With r²SCAN, we obtain for an O atom (bonded to 3 Ga; 2.26 Å from the defect) at interstitial H (charge -1; as a hydroxyl; nearest metals Ga at 2.2 Å, Ga at 2.3 Å, Ga at 2.3 Å, Ga at 2.6 Å and Ga at 2.7 Å) in amorphous oxide of In and Ga in the atomic ratio 1:5 (remark: such values missed their lab check; a learned potential made the glass; metals trap two of the electrons, and in HSE06 such forms are almost never as stable as charge +1; includes a lasting rearrangement of the glass) a ¹⁷O QCC (C_Q) of 5.06 MHz and an asymmetry η_Q of the quadrupole coupling tensor of 0.50. With r²SCAN, we obtain for an O atom (bonded to 2 Ga and 1 Zn; 3.45 Å from the defect) at an O vacancy (charge 0; the missing O was bonded to 3 Ga; nearest metals Ga at 1.6 Å, Ga at 1.7 Å, Ga at 2.4 Å, Zn at 3.0 Å and Zn at 3.4 Å) in amorphous oxide of Ga and Zn in the atomic ratio 1:1 (remark: such values missed their lab check; a learned potential made the glass) a ¹⁷O QCC (C_Q) of 4.80 MHz and an asymmetry η_Q of the quadrupole coupling tensor of 0.03. With r²SCAN, we obtain for an O atom (bonded to 2 Ga and 1 Zn; 3.31 Å from the defect) at an O vacancy holding two H (charge +2; as one H on metal and a hydroxyl; the missing O was bonded to 2 Ga and 1 Zn; nearest metals Ga at 1.9 Å, Ga at 2.2 Å, Zn at 2.6 Å, Ga at 3.0 Å and Ga at 3.6 Å) in amorphous In-Ga-Zn-O (In:Ga:Zn = 1:4:1) (remark: such values missed their lab check; a learned potential made the glass) a ¹⁷O QCC (C_Q) of 3.38 MHz and an asymmetry η_Q of the quadrupole coupling tensor of 0.40. Calculations on an O atom (bonded to 1 In, 2 Ga and 1 Zn at 1.88 to 2.22 Å) in amorphous In-Ga-Zn oxide (In:Ga:Zn = 3:2:1) (defect-free, quenched sample 4) with LAK on r2SCAN geometries (remark: such values missed their lab check; a learned potential made the glass) yield a ¹⁷O QCC (C_Q) of 2.66 MHz. Calculations on an O atom (bonded to 3 In; 2.64 Å from the defect) at an O vacancy holding two H (charge 0; as two H on metals; the missing O was bonded to 4 In; nearest metals In at 1.7 Å, In at 2.4 Å, In at 2.4 Å, In at 2.8 Å and Zn at 3.7 Å) in amorphous oxide of In and Zn in the atomic ratio 2:1 with r²SCAN (remark: such values missed their lab check; a learned potential made the glass; includes a lasting rearrangement of the glass) yield a ¹⁷O QCC (C_Q) of 4.32 MHz and an asymmetry η_Q of the quadrupole coupling tensor of 0.72. With LAK on r2SCAN geometries, we obtain for an O atom (bonded to 4 In; 2.93 Å from the defect) at interstitial H (charge -1; as H on metal; nearest metals In at 1.7 Å, In at 2.7 Å, In at 2.9 Å, In at 3.3 Å and In at 3.4 Å) in amorphous oxide of In and Ga in the atomic ratio 2:1 (remark: such values missed their lab check; a learned potential made the glass; usually not the lowest form at this charge; includes a lasting rearrangement of the glass) a ¹⁷O QCC (C_Q) of -3.26 MHz. Calculations on an O atom (bonded to 1 In and 2 Ga at 1.84 to 2.21 Å) in amorphous In-Ga oxide (In:Ga = 1:2) (defect-free, quenched sample 5) with r2SCAN with semicore states (remark: such values missed their lab check; a learned potential made the glass) yield a ¹⁷O QCC (C_Q) of 6.15 MHz. Calculations on an O atom (bonded to 4 In; 3.69 Å from the defect) at interstitial H (charge -1; as H on metal; nearest metals In at 1.8 Å, In at 2.0 Å, In at 2.9 Å, In at 3.1 Å and In at 3.1 Å) in amorphous In2O3 (a-In2O3) with r²SCAN (remark: such values missed their lab check; a learned potential made the glass; usually not the lowest form at this charge; includes a lasting rearrangement of the glass) yield a ¹⁷O QCC (C_Q) of 1.53 MHz and an asymmetry η_Q of the quadrupole coupling tensor of 0.82. With LAK on r2SCAN geometries, we obtain for an O atom (bonded to 1 In, 2 Ga and 1 Zn; to 1 In and 2 Ga without the defect; 3.91 Å from the defect) at an O vacancy with one H 3.5 Å away (charge -1; as H on metal; the missing O was bonded to 1 In and 3 Zn; the metals nearest to the vacant site are In at 1.6 Å, In at 1.8 Å, Zn at 2.0 Å, Zn at 3.6 Å and In at 3.9 Å) in amorphous InGaZnO4 (cooled at 270 K/ps) (remark: such values missed their lab check; a learned potential made the glass; metals trap two of the electrons, and in HSE06 such forms are almost never as stable as charge +1; includes a lasting rearrangement of the glass) a ¹⁷O QCC (C_Q) of 2.99 MHz. With LAK on r2SCAN geometries, we obtain for an O atom (bonded to 3 Ga; 3.14 Å from the defect) at interstitial H (charge -1; as a hydroxyl; nearest metals Ga at 2.4 Å, Ga at 2.4 Å, Ga at 2.5 Å, Ga at 3.0 Å and Ga at 3.2 Å) in amorphous Ga2O3 (a-Ga2O3) (remark: such values missed their lab check; a learned potential made the glass; metals trap two of the electrons) a ¹⁷O QCC (C_Q) of 4.86 MHz. With LAK on r2SCAN geometries, we obtain for an O atom (bonded to 1 Ga and 2 Zn; 2.96 Å from the defect) at an O vacancy holding one H (charge +1; as H on metal; the missing O was bonded to 1 Ga and 3 Zn; nearest metals Ga at 1.7 Å, Zn at 2.0 Å, Zn at 2.3 Å, Zn at 2.4 Å and Zn at 3.4 Å) in amorphous Ga-Zn oxide (Ga:Zn = 1:5) (remark: such values missed their lab check; a learned potential made the glass) a ¹⁷O QCC (C_Q) of 3.68 MHz. With LAK on r2SCAN geometries, we obtain for an O atom (bonded to 3 Ga; 3.10 Å from the defect) at interstitial H (charge -1; as a hydroxyl; nearest metals Ga at 2.5 Å, Zn at 2.5 Å, Ga at 2.6 Å, Ga at 2.7 Å and Ga at 2.9 Å) in amorphous oxide of Ga and Zn in the atomic ratio 5:1 (remark: such values missed their lab check; a learned potential made the glass; metals trap two of the electrons) a ¹⁷O QCC (C_Q) of 5.32 MHz. Calculations on an O atom (bonded to 2 In and 1 Ga; 3.90 Å from the defect) at interstitial H (charge -1; as a hydroxyl; nearest metals In at 2.3 Å, In at 2.4 Å, In at 2.7 Å, In at 2.9 Å and In at 2.9 Å) in amorphous oxide of In and Ga in the atomic ratio 3:1 with r²SCAN (remark: such values missed their lab check; a learned potential made the glass; metals trap two of the electrons, and in HSE06 such forms are almost never as stable as charge +1) yield a ¹⁷O QCC (C_Q) of 4.53 MHz and an asymmetry η_Q of the quadrupole coupling tensor of 0.83. With r²SCAN, we obtain for an O atom (bonded to 3 Ga; 2.48 Å from the defect) at interstitial H (charge -1; as H on metal; nearest metals Ga at 1.6 Å, Zn at 2.1 Å, Ga at 2.3 Å, Ga at 2.9 Å and Ga at 3.1 Å) in amorphous Ga-Zn oxide (Ga:Zn = 2:1) (remark: such values missed their lab check; a learned potential made the glass; usually not the lowest form at this charge; includes a lasting rearrangement of the glass) a ¹⁷O QCC (C_Q) of -4.47 MHz and an asymmetry η_Q of the quadrupole coupling tensor of 0.80. Calculations on an O atom (bonded to 3 In; 3.81 Å from the defect) at an O vacancy with one H 4.1 Å away (charge +1; as H on metal; the missing O was bonded to 4 In; the metals nearest to the vacant site are In at 2.2 Å, In at 2.3 Å, In at 2.5 Å, In at 2.7 Å and Zn at 2.9 Å) in amorphous oxide of In and Zn in the atomic ratio 5:1 with LAK on r2SCAN geometries (remark: such values missed their lab check; a learned potential made the glass) yield a ¹⁷O QCC (C_Q) of 4.99 MHz. Calculations on an O atom (bonded to 4 Zn; 2.89 Å from the defect) at an O vacancy holding two H (charge 0; as two H on metals; the missing O was bonded to 1 Ga and 3 Zn; nearest metals Zn at 1.9 Å, Zn at 2.0 Å, Zn at 2.5 Å, Ga at 3.2 Å and Zn at 3.3 Å) in amorphous In-Ga-Zn-O (In:Ga:Zn = 2:1:3) with r²SCAN (remark: such values missed their lab check; a learned potential made the glass) yield a ¹⁷O QCC (C_Q) of 2.98 MHz and an asymmetry η_Q of the quadrupole coupling tensor of 0.23. With HSE06 on r2SCAN geometries, we obtain for an O atom (bonded to 3 Ga; 2.52 Å from the defect) at interstitial H (charge -1; as H on metal; nearest metals In at 1.8 Å, Ga at 1.9 Å, In at 2.5 Å, Zn at 2.6 Å and In at 3.2 Å) in amorphous In-Ga-Zn-O (In:Ga:Zn = 2:3:1) (remark: such values missed their lab check; a learned potential made the glass; usually not the lowest form at this charge) a ¹⁷O QCC (C_Q) of 4.73 MHz. Calculations on an O atom (bonded to 2 In and 2 Zn at 1.97 to 2.24 Å) in amorphous In-Ga-Zn oxide (In:Ga:Zn = 5:1:6) (defect-free, quenched sample 6) with LAK on r2SCAN geometries (remark: such values missed their lab check; a learned potential made the glass) yield a ¹⁷O QCC (C_Q) of 1.78 MHz. Calculations on an O atom (bonded to 1 In and 2 Ga; 3.93 Å from the defect) at interstitial H (charge +1; as a hydroxyl; nearest metals Zn at 2.2 Å, Zn at 2.4 Å, Ga at 2.4 Å, In at 2.7 Å and Zn at 2.8 Å) in amorphous In-Ga-Zn oxide (In:Ga:Zn = 1:3:6) with HSE06 on r2SCAN geometries (remark: such values missed their lab check; a learned potential made the glass) yield a ¹⁷O QCC (C_Q) of 5.40 MHz. Calculations on an O atom (bonded to 1 In and 3 Zn at 1.95 to 2.13 Å) in amorphous oxide of In and Zn in the atomic ratio 1:5 (pristine structure from quench run 5) with r2SCAN with semicore states (remark: such values missed their lab check; a learned potential made the glass) yield a ¹⁷O QCC (C_Q) of -2.46 MHz. Calculations on an O atom (bonded to 3 In; 3.51 Å from the defect) at interstitial H (charge +1; as a hydroxyl; nearest metals Zn at 2.5 Å, In at 2.8 Å, In at 2.9 Å, In at 2.9 Å and In at 3.0 Å) in amorphous In-Ga-Zn-O (In:Ga:Zn = 10:1:1) with LAK on r2SCAN geometries (remark: such values missed their lab check; a learned potential made the glass) yield a ¹⁷O QCC (C_Q) of 3.23 MHz. With r²SCAN, we obtain for an O atom (bonded to 1 Ga and 2 Zn; 2.54 Å from the defect) at an O vacancy (charge +2; the missing O was bonded to 1 Ga and 3 Zn; nearest metals Ga at 1.8 Å, Zn at 2.2 Å, Zn at 2.3 Å, Zn at 2.3 Å and Zn at 3.1 Å) in amorphous oxide of Ga and Zn in the atomic ratio 1:2 (remark: such values missed their lab check; a learned potential made the glass) a ¹⁷O QCC (C_Q) of 4.59 MHz and an asymmetry η_Q of the quadrupole coupling tensor of 0.52. Calculations on an O atom (bonded to 2 In and 1 Ga; 2.95 Å from the defect) at an O vacancy (charge +2; the missing O was bonded to 3 In and 1 Ga; nearest metals In at 2.3 Å, Ga at 2.4 Å, In at 2.6 Å, In at 2.8 Å and In at 3.8 Å) in amorphous oxide of In and Ga in the atomic ratio 1:1 with HSE06 on r2SCAN geometries (remark: such values missed their lab check; a learned potential made the glass) yield a ¹⁷O QCC (C_Q) of 5.80 MHz. With LAK on r2SCAN geometries, we obtain for an O atom (bonded to 3 In and 1 Zn; 3.93 Å from the defect) at interstitial H (charge -1; as a hydroxyl; nearest metals Ga at 2.5 Å, In at 2.6 Å, In at 2.7 Å, Zn at 2.8 Å and In at 2.8 Å) in amorphous In-Ga-Zn oxide (In:Ga:Zn = 3:1:1) (remark: such values missed their lab check; a learned potential made the glass; it may ionize in a larger cell; metals trap two of the electrons, and in HSE06 such forms are almost never as stable as charge +1) a ¹⁷O QCC (C_Q) of 1.46 MHz. Calculations on an O atom (bonded to 4 In at 2.02 to 2.23 Å) in amorphous In-Ga-Zn-O (In:Ga:Zn = 5:1:3) (pristine structure from quench run 5) with r2SCAN with semicore states (remark: such values missed their lab check; a learned potential made the glass) yield a ¹⁷O QCC (C_Q) of -2.27 MHz.